Simulation summary

a-InGaZnO (In:Ga:Zn = 3:1:1), O atom (of a hydroxyl; neighbours In at 2.21 Å (which has 6 O), In at 2.23 Å (6 O), In at 2.29 Å (6 O); H at 0.972 Å; 0.97 Å from the defect) at interstitial H (charge +1; as a hydroxyl; nearest metals In at 2.6 Å, In at 2.6 Å, In at 2.6 Å, Ga at 2.7 Å and In at 2.8 Å)
functional: r²SCAN
remark: such values missed their lab check; a learned potential made the glass; includes a lasting rearrangement of the glass
quadrupole coupling C_Q of ¹⁷O: -6.26 MHz
field-gradient asymmetry η: 0.64

a-InGaZnO (In:Ga:Zn = 5:1:6), O atom (bonded to 1 In and 2 Ga; 2.87 Å from the defect) at an O vacancy holding one H (charge +1; as H on metal; the missing O was bonded to 2 In and 2 Zn; nearest metals Zn at 2.0 Å, In at 2.1 Å, In at 2.1 Å, Ga at 3.7 Å and Ga at 3.7 Å)
functional: HSE06 on r²SCAN geometries
remark: such values missed their lab check; a learned potential made the glass; includes a lasting rearrangement of the glass
quadrupole coupling C_Q of ¹⁷O: 4.55 MHz

amorphous indium zinc oxide with an atomic In:Zn ratio of 1:3, O atom (bonded to 4 Zn at 1.93 to 2.03 Å), pristine, quenched model 7
functional: r²SCAN with semicore states
remark: such values missed their lab check; a learned potential made the glass
quadrupole coupling C_Q of ¹⁷O: -2.07 MHz

amorphous gallium zinc oxide with an atomic Ga:Zn ratio of 1:5, O atom (bonded to 3 Zn at 1.90 to 1.93 Å), pristine, quenched model 3
functional: r²SCAN with semicore states
remark: such values missed their lab check; a learned potential made the glass
quadrupole coupling C_Q of ¹⁷O: 4.30 MHz

amorphous In-Zn oxide (In:Zn = 1:5), O atom (bonded to 1 In and 3 Zn at 1.96 to 2.14 Å), defect-free, quenched sample 5
functional: LAK on r²SCAN geometries
remark: such values missed their lab check; a learned potential made the glass
quadrupole coupling C_Q of ¹⁷O: 1.67 MHz

amorphous indium zinc oxide with an atomic In:Zn ratio of 1:1, O atom (bonded to 1 In and 2 Zn; to 2 In and 2 Zn without the defect; 3.62 Å from the defect) at interstitial H (charge -1; as H on metal; nearest metals In at 1.9 Å, Zn at 2.0 Å, In at 2.2 Å, In at 3.0 Å and In at 3.4 Å)
functional: LAK on r²SCAN geometries
remark: such values missed their lab check; a learned potential made the glass; usually not the lowest form at this charge; includes a lasting rearrangement of the glass
quadrupole coupling C_Q of ¹⁷O: -2.03 MHz

a-InGaZnO (In:Ga:Zn = 3:2:1), O atom (bonded to 4 In; 3.33 Å from the defect) at an O vacancy (charge 0; the missing O was bonded to 3 In; nearest metals In at 1.9 Å, In at 1.9 Å, In at 2.5 Å, In at 3.0 Å and Ga at 3.4 Å)
functional: LAK on r²SCAN geometries
remark: such values missed their lab check; a learned potential made the glass
quadrupole coupling C_Q of ¹⁷O: -1.87 MHz

amorphous In-Ga-Zn oxide (In:Ga:Zn = 2:3:1), O atom (bonded to 1 In, 1 Ga and 1 Zn; 3.98 Å from the defect) at an O vacancy (charge +2; the missing O was bonded to 1 In and 2 Ga; nearest metals Ga at 2.4 Å, In at 2.5 Å, Ga at 3.4 Å, In at 3.4 Å and Ga at 3.4 Å)
functional: r²SCAN
remark: such values missed their lab check; a learned potential made the glass; includes a lasting rearrangement of the glass
quadrupole coupling C_Q of ¹⁷O: 5.61 MHz
field-gradient asymmetry η: 0.07

amorphous gallium zinc oxide with an atomic Ga:Zn ratio of 1:2, O atom (bonded to 1 Ga and 3 Zn; 2.85 Å from the defect) at an O vacancy holding one H (charge +1; as H on metal; the missing O was bonded to 1 Ga and 3 Zn; nearest metals Ga at 1.8 Å, Zn at 2.0 Å, Zn at 2.3 Å, Zn at 3.1 Å and Ga at 3.4 Å)
functional: r²SCAN
remark: such values missed their lab check; a learned potential made the glass; includes a lasting rearrangement of the glass; the sign means little, as η is near 1
quadrupole coupling C_Q of ¹⁷O: -3.06 MHz
field-gradient asymmetry η: 0.97

amorphous indium gallium oxide with an atomic In:Ga ratio of 1:1, O atom (bonded to 1 In and 2 Ga; 3.84 Å from the defect) at an O vacancy holding one H (charge -1; as H on metal; the missing O was bonded to 2 In and 1 Ga; nearest metals Ga at 1.9 Å, In at 2.3 Å, In at 2.5 Å, In at 3.6 Å and Ga at 3.7 Å)
functional: HSE06 on r²SCAN geometries
remark: such values missed their lab check; a learned potential made the glass; it may ionize in a larger cell; metals trap two of the electrons, and in HSE06 such forms are almost never as stable as charge +1
quadrupole coupling C_Q of ¹⁷O: 4.75 MHz

a-InGaZnO (In:Ga:Zn = 1:1:4), O atom (bonded to 2 In and 2 Zn; 3.00 Å from the defect) (the lower in coupling of 2 such) at an O vacancy holding one H (charge +1; as H on metal; the missing O was bonded to 2 In and 2 Zn; nearest metals In at 1.9 Å, Zn at 2.0 Å, Zn at 2.2 Å, In at 3.0 Å and Ga at 3.0 Å)
functional: r²SCAN
remark: such values missed their lab check; a learned potential made the glass
quadrupole coupling C_Q of ¹⁷O: -4.08 MHz
field-gradient asymmetry η: 0.62

amorphous Ga2O3, O atom (bonded to 3 Ga; to 4 Ga without the defect; 2.90 Å from the defect) at an O vacancy (charge +2; the missing O was bonded to 4 Ga; nearest metals Ga at 2.0 Å, Ga at 2.1 Å, Ga at 2.5 Å, Ga at 2.7 Å and Ga at 3.1 Å)
functional: HSE06 on r²SCAN geometries
remark: such values missed their lab check; a learned potential made the glass
quadrupole coupling C_Q of ¹⁷O: 5.51 MHz